Calculated properties

Formula, Symmetry, Case, Functional, Remark, Phonon frequency (below which 50% of the heat is carried) [THz], Phonon mean free path (below which 50% of the heat is carried) [nm]
beta-carborundum, -, "sulfur atom occupying a carbon lattice site (S_C), q = +1, 1 unpaired spin, defect density 1e20 cm⁻³, RTA at 300 K without phonon-carrier scattering", HSE06 (partly with r2SCAN force constants) + T-matrix and Boltzmann transport, the same calculation in r2SCAN missed its lab check on dopants that give free carriers; the defect's scattering is probably a little low; leaves out scattering by the defect's spin or reorientation; may not be converged in the phonon mesh, 3.6, 1100
corundum (aluminium oxide), -, "interstitial copper atom (Cu_i), q = +2, 1 unpaired spin, defect density 1e20 cm⁻³, RTA at 300 K without phonon-carrier scattering", PBEsol (partly with r2SCAN force constants) + T-matrix and Boltzmann transport, the same calculation in r2SCAN missed its lab check on dopants that give free carriers; the defect's scattering is probably a little low; leaves out scattering by the defect's spin or reorientation; sensitive to a small gap between the defect's levels, 3.8, 45
cubic diamond (carbon), -, "substitutional molybdenum (Mo_C), defect charge +2, Mo in a relaxed off-site position, scattering by free carriers excluded, 1e20 defects per cm³, at 300 K within the RTA", PBEsol (partly with r2SCAN force constants) + T-matrix and Boltzmann transport, "the same calculation in r2SCAN missed its lab check on dopants that give free carriers; from a small supercell, whose images affect the defect strongly", 5.2, 470
zinc-blende GaAs, F-43m, "interstitial B, charge -1, no free-carrier scattering, 1e20 defects/cm³, 300 K, relaxation-time approximation", PBEsol (partly with r2SCAN force constants) + T-matrix and Boltzmann transport, "the same calculation in r2SCAN missed its lab check on dopants that give free carriers; the defect's scattering is probably a little low; from a small supercell, whose images affect the defect strongly", 0.99, 210
B1 magnesia, -, "interstitial phosphorus atom (P_i), -1 charge state, 1 × 10²⁰ defects per cm³, at 300 K within the relaxation time approximation, excluding scattering by free carriers", PBEsol (partly with r2SCAN force constants) + T-matrix and Boltzmann transport, the same calculation in r2SCAN missed its lab check on dopants that give free carriers; the defect's scattering is probably a little low, 5.9, 21
zinc-blende indium(III) arsenide, F-43m, "cadmium atom occupying an indium lattice site (Cd_In), -1 charge state, 1 × 10²⁰ defects per cm³, at 300 K within the relaxation time approximation, excluding scattering by free carriers", HSE06 (partly with r2SCAN force constants) + T-matrix and Boltzmann transport, the same calculation in r2SCAN missed its lab check on dopants that give free carriers; the defect's scattering is probably a little low, 1.1, 460
bixbyite indium sesquioxide, Ia-3, "chromium atom occupying an indium lattice site (Cr_In), In(C2) site, charge 0, 3 unpaired electrons, defect density 1×10^20 cm^-3, at 300 K, relaxation-time approx.", HSE06 (partly with r2SCAN force constants) + T-matrix and Boltzmann transport, the same calculation in r2SCAN missed its lab check; leaves out scattering by the defect's spin or reorientation, 1.5, 120
zinc-blende aluminium arsenide, F-43m, "chromium atom occupying an aluminum lattice site (Cr_Al), charge state -1, 4 unpaired electrons, free-carrier scattering neglected, defect concentration 1 × 10²⁰ cm⁻³, T = 300 K, RTA", PBEsol (partly with r2SCAN force constants) + T-matrix and Boltzmann transport, "the same calculation in r2SCAN missed its lab check on dopants that give free carriers; the defect's scattering is probably a little low; leaves out scattering by the defect's spin or reorientation; from a small supercell, whose images affect the defect strongly; sensitive to a small gap between the defect's levels", 2.6, 86